Formula & Symmetry & Functional & Result & experiment \\
\hline
Ra$_8$C$_3$P$_3$ & R$\bar{3}$m & r2SCAN & volumetric mass density 4.81 g/cm3; E$_{coh}$ per atom 3.70 eV atom⁻¹ & - \\
NiB3 & P-1 & r2SCAN & volumetric mass density 4.89 g/cm3; energy relative to the most stable decomposition products 92 meV atom⁻¹; E$_{coh}$ per atom 5.84 eV atom⁻¹; density of states at the Fermi level 0.24 per eV per atom & - \\
Sr$_{10}$Ni$_5$O$_{19}$ & Immm & r2SCAN & volumetric mass density 5.52 g/cm3; energy relative to the most stable decomposition products 29 meV atom⁻¹; E$_{coh}$ per atom 5.05 eV atom⁻¹; density of states at the Fermi level 0.22 per eV per atom & - \\
Cr$_2$Ge & P$\bar{3}$m1 & r2SCAN & volumetric mass density 6.66 g/cm3; energy relative to the most stable decomposition products 168 meV atom⁻¹; E$_{coh}$ per atom 3.46 eV atom⁻¹ & - \\
scandium oxybromide & R$\bar{3}$m & r2SCAN+rVV10 & volumetric mass density 4.40 g/cm3; energy relative to the most stable decomposition products 6 meV atom⁻¹; E$_{coh}$ per atom 5.92 eV atom⁻¹ & - \\
Ti$_2$RhCu$_2$Ge$_2$Si$_2$ & P4/nmm & r2SCAN & volumetric mass density 6.70 g/cm3; energy relative to the most stable decomposition products 70 meV atom⁻¹; E$_{coh}$ per atom 4.88 eV atom⁻¹; density of states at the Fermi level 0.39 per eV per atom & - \\
MoGa$_2$Si & P4/mmm & r2SCAN & volumetric mass density 7.36 g/cm3; energy relative to the most stable decomposition products 219 meV atom⁻¹; E$_{coh}$ per atom 4.06 eV atom⁻¹; density of states at the Fermi level 0.30 per eV per atom & - \\
SiS$_3$ & P$\bar{1}$ & r2SCAN+rVV10 & volumetric mass density 2.07 g/cm3; energy relative to the most stable decomposition products 11 meV atom⁻¹; E$_{coh}$ per atom 4.07 eV atom⁻¹ & - \\
Bi$_2$ZnFe$_2$O$_7$ & P2$_1$ & r2SCAN+rVV10 & volumetric mass density 7.07 g/cm3; E$_{coh}$ per atom 4.51 eV atom⁻¹ & - \\
TiWF6 & P-1 & r2SCAN+U & volumetric mass density 5.18 g/cm3; energy relative to the most stable decomposition products -1 meV atom⁻¹ & - \\
Li$_2$C$_2$O$_4$·6H$_2$O & P$\bar{1}$ & r2SCAN+rVV10 & volumetric mass density 1.68 g/cm3; E$_{coh}$ per atom 4.15 eV atom⁻¹ & - \\
AlRuO$_4$ & Cmmm & r2SCAN & volumetric mass density 5.44 g/cm3; E$_{coh}$ per atom 5.51 eV atom⁻¹; density of states at the Fermi level 0.128 per eV per atom & - \\
beryllium nitride & R$\bar{3}$c & r2SCAN & volumetric mass density 2.76 g/cm3; energy relative to the most stable decomposition products 230 meV atom⁻¹; E$_{coh}$ per atom 5.18 eV atom⁻¹ & Be3N2 (cubic, Ia-3): density = 2.71 g/cm³ \\
Si3P4 & Pnma & r2SCAN+rVV10 & volumetric mass density 2.40 g/cm3; E$_{coh}$ per atom 4.25 eV atom⁻¹ & - \\
Cu$_2$HfO$_5$ & C2/m & r2SCAN & volumetric mass density 5.54 g/cm3; energy relative to the most stable decomposition products 224 meV atom⁻¹; E$_{coh}$ per atom 5.14 eV atom⁻¹ & - \\
CuCo$_3$O$_4$ & P$\bar{4}$m2 & r2SCAN+U & volumetric mass density 5.46 g/cm3; energy relative to the most stable decomposition products 38 meV atom⁻¹ & - \\
BaZn$_3$O$_4$ & I4/mcm & r2SCAN & volumetric mass density 4.90 g/cm3; energy relative to the most stable decomposition products 245 meV atom⁻¹; E$_{coh}$ per atom 3.93 eV atom⁻¹ & - \\
Ba$_3$MgO$_4$ & Pmc2$_1$ & r2SCAN & volumetric mass density 5.27 g/cm3; energy relative to the most stable decomposition products 75 meV atom⁻¹; E$_{coh}$ per atom 5.14 eV atom⁻¹ & - \\
Cu$_3$NbTe$_4$ & P$\bar{4}$2m & r2SCAN+rVV10 & volumetric mass density 6.26 g/cm3; energy relative to the most stable decomposition products 171 meV atom⁻¹; E$_{coh}$ per atom 3.80 eV atom⁻¹ & - \\
Sr4Ni3O9 & P321 & r2SCAN+U & volumetric mass density 5.55 g/cm3; energy relative to the most stable decomposition products -5 meV atom⁻¹ & - \\
Cs$_2$RbAg$_3$Bi$_2$ & R$\bar{3}$m & r2SCAN & volumetric mass density 5.93 g/cm3; energy relative to the most stable decomposition products 27 meV atom⁻¹; E$_{coh}$ per atom 2.23 eV atom⁻¹ & - \\
Cu$_4$Mn$_3$FeIn$_8$O$_{20}$ & Pm & r2SCAN+U & volumetric mass density 6.23 g/cm3; energy relative to the most stable decomposition products 53 meV atom⁻¹ & - \\
CoZrRuO$_6$ & P2$_1$ & r2SCAN+U & volumetric mass density 6.23 g/cm3; energy relative to the most stable decomposition products 49 meV atom⁻¹ & - \\
divanadium phosphide & Amm2 & r2SCAN & volumetric mass density 5.86 g/cm3; energy relative to the most stable decomposition products 11 meV atom⁻¹; E$_{coh}$ per atom 5.10 eV atom⁻¹; density of states at the Fermi level 0.64 per eV per atom & - \\
Ba2SrFeN3 & P61 & r2SCAN & volumetric mass density 5.08 g/cm3; energy relative to the most stable decomposition products 13 meV atom⁻¹; E$_{coh}$ per atom 4.31 eV atom⁻¹ & - \\
BaAuInO$_4$ & P4/nmm & r2SCAN & volumetric mass density 7.05 g/cm3; energy relative to the most stable decomposition products 290 meV atom⁻¹; E$_{coh}$ per atom 4.15 eV atom⁻¹ & - \\
Cu2VO3 & P-3 & r2SCAN+U & volumetric mass density 6.13 g/cm3; energy relative to the most stable decomposition products 46 meV atom⁻¹; density of states at the Fermi level 0.08 per eV per atom & - \\
MgIr2Zn5 & Amm2 & r2SCAN & volumetric mass density 10.89 g/cm3; energy relative to the most stable decomposition products 81 meV atom⁻¹; E$_{coh}$ per atom 3.17 eV atom⁻¹; density of states at the Fermi level 0.32 per eV per atom & - \\
Hf$_2$O$_3$(TeO$_3$) & P2$_1$/c & r2SCAN+rVV10 & volumetric mass density 8.79 g/cm3; energy relative to the most stable decomposition products 74 meV atom⁻¹; E$_{coh}$ per atom 6.55 eV atom⁻¹ & - \\
YAu3P2 & P-3m1 & r2SCAN+rVV10 & volumetric mass density 10.52 g/cm3; energy relative to the most stable decomposition products 194 meV atom⁻¹; E$_{coh}$ per atom 4.29 eV atom⁻¹; density of states at the Fermi level 0.12 per eV per atom & - \\
Mn2In2O7 & Fd-3m & r2SCAN & volumetric mass density 6.53 g/cm3; E$_{coh}$ per atom 4.78 eV atom⁻¹ & - \\
Hf$_2$TiO$_5$ & P1 & r2SCAN+U & volumetric mass density 8.18 g/cm3 & - \\